Simulation summary

At the HSE06 level, O vacancy near the amorphous Al₂O₃/amorphous SiO₂ interface (0.5 Å into the amorphous SiO2 from interface 1) (remark: one site in one model; a metastable level; includes a wider rearrangement of the stack; this method missed its lab check) shows a trap energy E_T − E_V for the +2/+1 transition, with respect to the a-Al₂O₃ valence band of 3.52 eV.
At the HSE06 level, interstitial H near the interface of orthorhombic Hf0.5Zr0.5O2(100) on amorphous Al2O3 (1.4 Å into the amorphous Al2O3 from interface 1, bonded to 1 O at charge +1, bonded to 1 Hf + 1 Zr at charge -1) (remark: one site in one model; a metastable level; the H stays a proton, with its electrons on the stack's own atoms; its depth differs with its charge; this method missed its lab check) shows a trap energy E_T − E_V for the 0/-1 transition, with respect to the a-Al₂O₃ valence band of 2.96 eV and a trap level (0/-1) below E_C of a-Al₂O₃ of 2.47 eV.
According to HSE06, N vacancy near the amorphous Al₂O₃/amorphous Si₃N₄ interface (1.2 Å into the amorphous Si3N4 from interface 2, at a site bonded to 3 Si) (remark: one site in one model; a metastable level; the defect moves or rebonds away from this site; this method missed its lab check) has a trap energy E_T − E_V for the 0/-1 transition, with respect to the a-Al₂O₃ valence band of 4.29 eV and a trap level (0/-1) below E_C of a-Al₂O₃ of 1.14 eV.
At the HSE06 level, an In vacancy near the interface of Al2O3 on In-terminated InP(001) (9.4 Å into the InP from interface 2, the lower cation-terminated (001) face of InP against Al2O3, at a site bonded to 4 P) (remark: one site in one model; a metastable level; the defect moves or rebonds away from this site; this method missed its lab check) shows a trap energy E_T − E_V for the 0/-1 transition, with respect to the a-Al₂O₃ valence band of 2.53 eV, a trap level (0/-1) below E_C of a-Al₂O₃ of 2.91 eV, an ε(-1/-2) − E_VBM, InP of 0.84 eV, an E_CBM(InP) − ε(-1/-2) of 0.48 eV, a trap energy E_T − E_V for the -1/-2 transition, with respect to the a-Al₂O₃ valence band of 2.06 eV and a trap level (-1/-2) below E_C of a-Al₂O₃ of 3.37 eV.